First-principles data

F at the Σ11 (332)[1-10] symmetric tilt grain boundary in bcc Mo, one solute atom per 0.93 nm²
functional: DFT-PBEsol
remark: only its sign in r2SCAN was checked against measurements
Rice-Wang change in the work of separation per solute atom (negative if embrittling) (solute at its most stable site on either fracture surface): -3.40 eV

isolated silicon adatom on an unsupported 2H-MoTe2 monolayer
functional: DFT-HSE06
remark: the defect holds the carrier little better than the perfect sheet does; the same atoms are lower as another defect; such values missed their lab check
transition level above valence band (-1/-2): 1.85 eV
transition level below conduction band (-1/-2): -0.28 eV
transition level relative to the vacuum level (-1/-2): -3.37 eV

gas-phase reaction Mo(OMe)5 → Mo(OMe)4 + OMe
functional: a collision-limit estimate on PBE0-D3(BJ)
remark: not checked against measurements; a ground state's spin is unsure
log10 of an upper bound on the high-pressure rate constant in s⁻¹ (200 °C): -14.6
log10 of an upper bound on the high-pressure rate constant in s⁻¹ (300 °C): -9.0
log10 of an upper bound on the high-pressure rate constant in s⁻¹ (400 °C): -5.0

Ca-Ge co-doped wurtzite GaN with 16.7% Ca and 16.7% Ge on the cation sites, 0 GPa, Ga32Ca8Ge8N48 quasirandom supercell, single configuration, one polar domain
functional: DFT-r2SCAN
remark: not checked against measurements
elastic constant C11: 272 GPa
elastic constant C12: 118 GPa
elastic constant C13: 96 GPa
elastic constant C33: 277 GPa
elastic constant C44: 73 GPa

Σ3 (110) twist grain boundary in rock-salt TiN
functional: LAK + Landauer transport
remark: the same calculation in r2SCAN missed its lab check on pure metals' clean boundaries
specific resistance: 2.78 fΩ m²
mean electron reflection probability: 77.8 %
Landauer conductance per area: 0.2799 ×10¹⁵ S/m²

F-43m phase of InAs with Y-for-In substitution at 6.25% of the In positions (doping level 1.1×10²¹ cm⁻³), ordered neutral dopants, r2SCAN+rVV10 lattice parameters of the pristine host, spin-orbit coupling neglected
functional: TASK on r2SCAN geometries
remark: the same calculation in HSE06 missed its lab check
computed change in the band gap on doping (between the host-like band edges): 0.355 eV

Ga2O3 in the amorphous phase, Ga atom (neighbours O at 1.91, 1.91, 1.91 and 1.92 Å; nearest metal Ga at 2.90 Å; 1.66 Å from the defect) at an O vacancy (charge +1; the missing O was bonded to 3 Ga; nearest metals Ga at 1.7 Å, Ga at 2.0 Å, Ga at 2.3 Å, Ga at 3.3 Å and Ga at 3.3 Å)
functional: DFT-r2SCAN
remark: not checked against measurements; a learned potential made the glass; this method's Ga and In couplings were 30 to 70% too small in two measured radicals; the isotropic part lacks core polarization; this form is never the stable one in HSE06
isotropic ⁶⁹Ga hyperfine coupling: 652 MHz
principal ⁶⁹Ga hyperfine value (smallest in size): 615 MHz
principal ⁶⁹Ga hyperfine value (middle in size): 620 MHz
principal ⁶⁹Ga hyperfine value (largest in size): 720 MHz

clean (100) facet of the cubic polymorph of TaN (distorted structure), surface Ta atom (bonded to H and 5 N, and to B of the adsorbate; 0.6 Å below the adsorbate-free surface's top heavy atom; one of 2 alike) beside reacted B2H6 (rearranged), coverage = 0.65/nm2
functional: RPBE ΔSCF on r2SCAN+rVV10 geometries
remark: its lab check passed, but had no case like this; the thin slab distorts; the surface is metastable, as it has a lower form; the slab is probably too thin, so it may be 0.4 eV off; other products may be lower
core-level Ta 4f7/2 binding-energy shift (relative to the substrate's own line): -0.28 eV

Ce-doped polar orthorhombic Hf0.5Zr0.5O2 (Pca2₁) with Ce on 6.25% of cation sites, film constrained in plane to the (111) net of the polar phase, biaxially strained by 0%, own lowest-energy orientation, alloy modeled by one Hf15Zr15Ce2O64 SQS
functional: r2SCAN+rVV10
remark: not checked against measurements
shortest edge of the pseudocubic cell: 5.072 Å
middle edge of the pseudocubic cell: 5.095 Å
longest edge of the pseudocubic cell: 5.265 Å

methylated amorphous SiO2 (a model of SiOCH), with 2.8 Si-CH3 and 1.4 OH per nm², reaction OH* + CF3COOH → O2CCF3* + H2O, 1.45 nm² cell
functional: r2SCAN+rVV10
remark: one patch of a glass that a learned potential made; the slab may have a lower form
length of the new Si-O bond in the product: 1.68 Å

gas-phase dissociation HNEtMe → CH2NHMe + CH3, parent molecule: ethylmethylamine
functional: ωB97M-V//ωB97X-D3(BJ)
remark: not checked against measurements
bond dissociation energy at 0 K: 3.44 eV

rearranged configuration of clean monoclinic HfO2(001) after HBr adsorption at 0.9 molecules/nm², 1.05 nm² slab cell
functional: r2SCAN+rVV10
mean Bader charge (added H bonded to 1 O): 0.61 e
mean H-O bond length (added H bonded to 1 O): 0.962 Å

the gas-phase ion-pair formation e⁻ + NiMe → Ni⁺ + CH3⁻ + e⁻
functional: CCSD(T)//ωB97X-D3(BJ)
remark: not checked against measurements
thermochemical threshold energy at 0 K: 10.14 eV

dissociative electron ionisation of an isolated GaHCl2 molecule into GaCl2⁺, atomic hydrogen and 2 outgoing electrons
functional: PBE0-D3(BJ)//ωB97X-D3(BJ)
remark: not checked against measurements
thermochemical threshold energy at 0 K: 11.31 eV

an O vacancy near the interface of amorphous HfO2 on amorphous InGa3Zn2O8, 0.7 Å into the amorphous InGa3Zn2O8 from interface 1, total charge 0, reaction: the O vacancy + H2 → 2 H on its cations
functional: DFT-r2SCAN
remark: one path at one site in one model; an end point may not be fully relaxed; more than one step, with one saddle converged; not checked against measurements
energy of the transition state relative to the neutral site alone and H2 in the gas: 1.70 eV

H transfer from adsorbed (CH3)3CN to the Mo/Si-terminated tetragonal MoSi2(110) surface to give CH3C(CH2)(CH3)N* and H*
functional: rev-vdW-DF2
remark: not checked against measurements
reaction energy (each species adsorbed separately): 0.50 eV